Calculations on Y-substituted polar orthorhombic HfO2 with Y on 18.8% of cation sites and 4.69% of the O sites vacant to compensate it (at zero stress, single quasirandom Hf26Y6O61 supercell without domain walls, tensor axes: 1 long axis, 3 along P (P = 0 in fluorite)) with r2SCAN+rVV10 (remark: not checked against measurements; the polar phase is strongly distorted) yield a piezoelectric tensor element e33 of -0.14 C m⁻², a piezoelectric tensor element e31 of 0.58 C m⁻², a piezoelectric tensor element e32 of -0.04 C m⁻², a piezoelectric tensor element e15 of 0.28 C m⁻² and a piezoelectric tensor element e24 of 0.64 C m⁻². With DFT-PBEsol, we obtain for wurtzite AlN with Be on 8.33% of the cation sites and Ti on 8.33% of the cation sites (stress-free, one quasi-random Al40Be4Ti4N48 cell, single domain) (remark: not checked against measurements) a piezoelectric tensor element e33 of 1.87 C m⁻², a piezoelectric tensor element e31 of -0.58 C m⁻², a piezoelectric tensor element e15 of -0.25 C m⁻² and a piezoelectric stress constant e31,f of a clamped thin film of -1.30 C m⁻². Calculations on wz-AlN:Ca,Si with 16.7% Ca and 16.7% Si as percentages of all cation sites ((0001) film, equibiaxial strain +2%, one SQS realization (Al32Ca8Si8N48), single polarization domain) with DFT-r2SCAN (remark: not checked against measurements) yield a piezoelectric tensor element e33 of 1.38 C m⁻², a piezoelectric tensor element e31 of -0.38 C m⁻², a piezoelectric tensor element e15 of -0.18 C m⁻² and a piezoelectric stress constant e31,f of a clamped thin film of -0.88 C m⁻². With r2SCAN+rVV10, we obtain for Er-substituted wurtzite AlN (41.7% cation-site substitution) (no applied stress, one SQS realization with cell contents Al28Er20N48, uniformly poled (one domain)) (remark: not checked against measurements) a piezoelectric tensor element e33 of 2.23 C m⁻², a piezoelectric tensor element e31 of -0.74 C m⁻², a piezoelectric tensor element e15 of -0.35 C m⁻² and a piezoelectric stress constant e31,f of a clamped thin film of -2.14 C m⁻². With DFT-HSE06, we obtain for Er-substituted wurtzite GaN (16.7% cation-site substitution) (no applied stress, one SQS realization with cell contents Ga40Er8N48, uniformly poled (one domain)) (remark: not checked against measurements) a piezoelectric tensor element e33 of 1.27 C m⁻², a piezoelectric tensor element e31 of -0.52 C m⁻², a piezoelectric tensor element e15 of -0.30 C m⁻² and a piezoelectric stress constant e31,f of a clamped thin film of -1.02 C m⁻². With DFT (LDA), we obtain for polar orthorhombic (Pca21) Hf0.5Zr0.5O2 with Al on 6.25% of the cation sites, Ce on 3.12% of the cation sites and compensating vacancies on 1.56% of the O sites (stress-free, one quasi-random Zr15Hf14Al2CeO63 cell, single domain, axis 1 the long one and 3 along the polarization as counted from fluorite) (remark: not checked against measurements) a piezoelectric tensor element e33 of -2.13 C m⁻², a piezoelectric tensor element e31 of -0.95 C m⁻², a piezoelectric tensor element e32 of -1.81 C m⁻², a piezoelectric tensor element e15 of -0.02 C m⁻² and a piezoelectric tensor element e24 of 0.97 C m⁻². With DFT (LDA), we obtain for Gd-substituted wurtzite Al0.67Sc0.33N (12.5% cation-site substitution) (no applied stress, one SQS realization with cell contents Al26Sc16Gd6N48, uniformly poled (one domain)) (remark: not checked against measurements) a piezoelectric tensor element e33 of 2.94 C m⁻², a piezoelectric tensor element e31 of -0.83 C m⁻², a piezoelectric tensor element e15 of -0.28 C m⁻² and a piezoelectric stress constant e31,f of a clamped thin film of -3.07 C m⁻². Calculations on polar orthorhombic (Pca21) ZrO2 with Se on 1.56% of the anion sites (no applied stress, Zr32O63Se model cell, single-domain crystal, axis convention: 1 the longest axis, 3 parallel to P on the fluorite-referenced branch) with DFT (LDA) (remark: not checked against measurements) yield a piezoelectric tensor element e33 of -1.77 C m⁻², a piezoelectric tensor element e31 of -1.21 C m⁻², a piezoelectric tensor element e32 of -1.71 C m⁻², a piezoelectric tensor element e15 of -0.20 C m⁻² and a piezoelectric tensor element e24 of 0.78 C m⁻². With r2SCAN+rVV10, we obtain for polar orthorhombic (Pca21) ZrO2 with La on 6.25% of the cation sites and Nb on 6.25% of the cation sites ((001) film at -2% biaxial strain, one quasi-random Zr28La2Nb2O64 cell, single domain, axis 1 the long one and 3 along the polarization as counted from fluorite) (remark: not checked against measurements) a piezoelectric tensor element e33 of -1.32 C m⁻², a piezoelectric tensor element e31 of -1.07 C m⁻², a piezoelectric tensor element e32 of -1.92 C m⁻², a piezoelectric tensor element e15 of -0.06 C m⁻² and a piezoelectric tensor element e24 of 1.00 C m⁻². With DFT-r2SCAN, we obtain for wurtzite-type GaN ((0001)-oriented film, ε = +2% (biaxial), monodomain) (remark: not checked against measurements) a piezoelectric tensor element e33 of 0.96 C m⁻², a piezoelectric tensor element e31 of -0.21 C m⁻², a piezoelectric tensor element e15 of -0.18 C m⁻² and a piezoelectric stress constant e31,f of a clamped thin film of -0.44 C m⁻². With DFT-PBEsol, we obtain for polar orthorhombic ZrO2 (S.G. 29, Pca21), 4.69% O site vacancies, uncompensated (no applied stress, Zr32O61 model cell, single-domain crystal, axis convention: 1 the longest axis, 3 parallel to P on the fluorite-referenced branch) (remark: not checked against measurements) a piezoelectric tensor element e33 of -2.12 C m⁻², a piezoelectric tensor element e31 of -1.28 C m⁻², a piezoelectric tensor element e32 of -1.69 C m⁻², a piezoelectric tensor element e15 of -0.22 C m⁻² and a piezoelectric tensor element e24 of 0.74 C m⁻². Calculations on wurtzite AlN doped with Zr (6.25% of cation sites), charge-compensated by cation vacancies (2.08% of cation sites) ((0001) film, equibiaxial strain -2%, one SQS realization (Al44Zr3N48), single polarization domain) with DFT-PBEsol (remark: not checked against measurements) yield a piezoelectric tensor element e33 of 2.17 C m⁻², a piezoelectric tensor element e31 of -0.81 C m⁻², a piezoelectric tensor element e15 of -0.46 C m⁻² and a piezoelectric stress constant e31,f of a clamped thin film of -1.59 C m⁻². With DFT-PBEsol, we obtain for wz-ZnO:Li,Sc with 4.17% Li and 4.17% Sc as percentages of all cation sites (no applied stress, one SQS realization with cell contents Zn44Li2Sc2O48, uniformly poled (one domain)) (remark: not checked against measurements) a piezoelectric tensor element e33 of 1.30 C m⁻², a piezoelectric tensor element e31 of -0.63 C m⁻², a piezoelectric tensor element e15 of -0.47 C m⁻² and a piezoelectric stress constant e31,f of a clamped thin film of -1.31 C m⁻². Calculations on wurtzite Al0.67Sc0.33N with Zn on 2.08% of the cation sites and Hf on 2.08% of the cation sites (stress-free, one quasi-random Al30Sc16HfZnN48 cell, single domain) with DFT-r2SCAN (remark: not checked against measurements) yield a piezoelectric tensor element e33 of 2.51 C m⁻², a piezoelectric tensor element e31 of -0.70 C m⁻², a piezoelectric tensor element e15 of -0.23 C m⁻² and a piezoelectric stress constant e31,f of a clamped thin film of -2.30 C m⁻². With DFT (LDA), we obtain for Mg-substituted polar orthorhombic Hf0.5Zr0.5O2 with Mg on 6.25% of cation sites and 3.12% of the O sites vacant to compensate it ((001)-oriented film, ε = -2% (biaxial), one Hf15Zr15Mg2O62 special quasirandom structure, monodomain, x1 along the long cell axis, x3 along P referenced to fluorite) (remark: not checked against measurements) a piezoelectric tensor element e33 of 0.36 C m⁻², a piezoelectric tensor element e31 of 1.74 C m⁻², a piezoelectric tensor element e32 of -1.40 C m⁻², a piezoelectric tensor element e15 of 0.38 C m⁻² and a piezoelectric tensor element e24 of 1.07 C m⁻². Calculations on polar orthorhombic (Pca21) HfO2 with Yb on 18.8% of the cation sites and compensating vacancies on 4.69% of the O sites (stress-free, one quasi-random Hf26Yb6O61 cell, single domain, axis 1 the long one and 3 along the polarization as counted from fluorite) with DFT-r2SCAN (remark: not checked against measurements; the polar phase is strongly distorted; a more distorted form of the stress-free polar phase is lower) yield a piezoelectric tensor element e33 of 0.15 C m⁻², a piezoelectric tensor element e31 of 0.53 C m⁻², a piezoelectric tensor element e32 of -0.18 C m⁻², a piezoelectric tensor element e15 of 0.31 C m⁻² and a piezoelectric tensor element e24 of 0.77 C m⁻². Calculations on polar orthorhombic (Pca21) HfO2 with Ce on 6.25% of the cation sites ((001)-oriented film, ε = +1% (biaxial), one Hf30Ce2O64 special quasirandom structure, monodomain, x1 along the long cell axis, x3 along P referenced to fluorite) with r2SCAN+rVV10 (remark: not checked against measurements) yield a piezoelectric tensor element e33 of -1.78 C m⁻², a piezoelectric tensor element e31 of -2.09 C m⁻², a piezoelectric tensor element e32 of -1.57 C m⁻², a piezoelectric tensor element e15 of -0.34 C m⁻² and a piezoelectric tensor element e24 of 0.55 C m⁻². With DFT (LDA), we obtain for wurtzite GaN with Gd on 8.33% of the cation sites ((0001) film at +3% biaxial strain, one quasi-random Ga44Gd4N48 cell, single domain) (remark: not checked against measurements) a piezoelectric tensor element e33 of 1.54 C m⁻², a piezoelectric tensor element e31 of -0.27 C m⁻², a piezoelectric tensor element e15 of -0.16 C m⁻² and a piezoelectric stress constant e31,f of a clamped thin film of -0.77 C m⁻². With DFT (LDA), we obtain for polar orthorhombic (Pca21) HfO2 with uncompensated vacancies on 1.56% of the O sites ((111) film at 0% biaxial strain, Hf32O63 cell, single domain, axis 1 the long one and 3 along the polarization as counted from fluorite) (remark: not checked against measurements) a piezoelectric tensor element e33 of -1.59 C m⁻², a piezoelectric tensor element e31 of -1.19 C m⁻², a piezoelectric tensor element e32 of -1.34 C m⁻², a piezoelectric tensor element e15 of -0.15 C m⁻² and a piezoelectric tensor element e24 of 0.71 C m⁻². Calculations on wurtzite Al0.75Sc0.25N with Zn on 8.33% of the cation sites and Hf on 8.33% of the cation sites (stress-free, one quasi-random Al28Sc12Hf4Zn4N48 cell, single domain) with r2SCAN+rVV10 (remark: not checked against measurements) yield a piezoelectric tensor element e33 of 2.57 C m⁻², a piezoelectric tensor element e31 of -0.72 C m⁻², a piezoelectric tensor element e15 of -0.27 C m⁻² and a piezoelectric stress constant e31,f of a clamped thin film of -2.38 C m⁻². Calculations on wurtzite AlN with Ca on 18.8% of the cation sites and compensating vacancies on 6.25% of the N sites (stress-free, one quasi-random Al39Ca9N45 cell, single domain) with DFT-r2SCAN (remark: not checked against measurements) yield a piezoelectric tensor element e33 of 1.21 C m⁻², a piezoelectric tensor element e31 of -0.54 C m⁻², a piezoelectric tensor element e15 of -0.30 C m⁻² and a piezoelectric stress constant e31,f of a clamped thin film of -1.04 C m⁻². Calculations on polar orthorhombic (Pca21) ZrO2 ((111) film at -3% biaxial strain, single domain, axis 1 the long one and 3 along the polarization as counted from fluorite) with r2SCAN+rVV10 (remark: not checked against measurements) yield a piezoelectric tensor element e33 of -2.74 C m⁻², a piezoelectric tensor element e31 of -1.20 C m⁻², a piezoelectric tensor element e32 of -2.33 C m⁻², a piezoelectric tensor element e15 of -0.14 C m⁻² and a piezoelectric tensor element e24 of 0.78 C m⁻². Calculations on wz-AlN:Zn,Zr with 16.7% Zn and 16.7% Zr as percentages of all cation sites ((0001) film, equibiaxial strain 0%, one SQS realization (Al32Zn8Zr8N48), single polarization domain) with DFT (LDA) (remark: not checked against measurements) yield a piezoelectric tensor element e33 of 2.33 C m⁻², a piezoelectric tensor element e31 of -0.76 C m⁻², a piezoelectric tensor element e15 of -0.36 C m⁻² and a piezoelectric stress constant e31,f of a clamped thin film of -1.96 C m⁻². Calculations on wurtzite Al0.67Sc0.33N carrying Ti on the cation sublattice at 8.33% site occupancy and C on the anion sublattice at 8.33% site occupancy (no applied stress, one SQS realization with cell contents Al28Sc16Ti4C4N44, uniformly poled (one domain)) with DFT-HSE06 (remark: not checked against measurements) yield a piezoelectric tensor element e33 of 2.91 C m⁻², a piezoelectric tensor element e31 of -0.72 C m⁻², a piezoelectric tensor element e15 of -0.16 C m⁻² and a piezoelectric stress constant e31,f of a clamped thin film of -2.88 C m⁻². Calculations on Gd- and F-doped o-HfO2 (Pca2₁), Gd on 3.12% of cation sites and F on 1.56% of anion sites (at zero stress, single quasirandom Hf31GdO63F supercell without domain walls, tensor axes: 1 long axis, 3 along P (P = 0 in fluorite)) with DFT-HSE06 (remark: not checked against measurements) yield a piezoelectric tensor element e33 of -1.30 C m⁻², a piezoelectric tensor element e31 of -1.85 C m⁻², a piezoelectric tensor element e32 of -1.40 C m⁻², a piezoelectric tensor element e15 of -0.31 C m⁻² and a piezoelectric tensor element e24 of 0.53 C m⁻². Calculations on polar orthorhombic (Pca21) HfO2 ((011) film at 0% biaxial strain, single domain, axis 1 the long one and 3 along the polarization as counted from fluorite) with DFT-PBEsol (remark: not checked against measurements) yield a piezoelectric tensor element e33 of -1.34 C m⁻², a piezoelectric tensor element e31 of -1.53 C m⁻², a piezoelectric tensor element e32 of -1.40 C m⁻², a piezoelectric tensor element e15 of -0.23 C m⁻² and a piezoelectric tensor element e24 of 0.68 C m⁻². Calculations on Pca2₁ HfO2 with In on 3.12% and Nb on 3.12% of the cation sites (at zero stress, single quasirandom Hf30InNbO64 supercell without domain walls, tensor axes: 1 long axis, 3 along P (P = 0 in fluorite)) with DFT (LDA) (remark: not checked against measurements) yield a piezoelectric tensor element e33 of -1.47 C m⁻², a piezoelectric tensor element e31 of -1.39 C m⁻², a piezoelectric tensor element e32 of -1.37 C m⁻², a piezoelectric tensor element e15 of -0.17 C m⁻² and a piezoelectric tensor element e24 of 0.71 C m⁻². Calculations on polar orthorhombic (Pca21) HfO2 with Gd on 6.25% of the cation sites and compensating vacancies on 1.56% of the O sites ((111) film at +1% biaxial strain, one quasi-random Hf30Gd2O63 cell, single domain, axis 1 the long one and 3 along the polarization as counted from fluorite) with DFT-PBEsol (remark: not checked against measurements) yield a piezoelectric tensor element e33 of -1.24 C m⁻², a piezoelectric tensor element e31 of -1.70 C m⁻², a piezoelectric tensor element e32 of -1.44 C m⁻², a piezoelectric tensor element e15 of -0.27 C m⁻² and a piezoelectric tensor element e24 of 0.65 C m⁻². Calculations on wz-AlN:Mg,Zr with 16.7% Mg and 16.7% Zr as percentages of all cation sites (no applied stress, one SQS realization with cell contents Al32Mg8Zr8N48, uniformly poled (one domain)) with DFT-HSE06 (remark: not checked against measurements) yield a piezoelectric tensor element e33 of 2.41 C m⁻², a piezoelectric tensor element e31 of -0.68 C m⁻², a piezoelectric tensor element e15 of -0.29 C m⁻² and a piezoelectric stress constant e31,f of a clamped thin film of -1.96 C m⁻². Calculations on polar orthorhombic (Pca21) Hf0.5Zr0.5O2 with Al on 6.25% of the cation sites and compensating vacancies on 1.56% of the O sites (stress-free, one quasi-random Hf15Zr15Al2O63 cell, single domain, axis 1 the long one and 3 along the polarization as counted from fluorite) with DFT-HSE06 (remark: not checked against measurements) yield a piezoelectric tensor element e33 of -1.12 C m⁻², a piezoelectric tensor element e31 of -1.80 C m⁻², a piezoelectric tensor element e32 of -1.48 C m⁻², a piezoelectric tensor element e15 of -0.29 C m⁻² and a piezoelectric tensor element e24 of 0.85 C m⁻². With DFT-r2SCAN, we obtain for wurtzite GaN with Zn on 12.5% of the cation sites and Mo on 4.17% of the cation sites (stress-free, one quasi-random Ga40Zn6Mo2N48 cell, single domain) (remark: not checked against measurements) a piezoelectric tensor element e33 of 0.72 C m⁻², a piezoelectric tensor element e31 of -0.38 C m⁻², a piezoelectric tensor element e15 of -0.22 C m⁻² and a piezoelectric stress constant e31,f of a clamped thin film of -0.58 C m⁻². Calculations on Ga-substituted wurtzite Al0.75Sc0.25N (33.3% cation-site substitution) (no applied stress, one SQS realization with cell contents Al20Ga16Sc12N48, uniformly poled (one domain)) with DFT-r2SCAN (remark: not checked against measurements) yield a piezoelectric tensor element e33 of 1.76 C m⁻², a piezoelectric tensor element e31 of -0.60 C m⁻², a piezoelectric tensor element e15 of -0.26 C m⁻² and a piezoelectric stress constant e31,f of a clamped thin film of -1.40 C m⁻².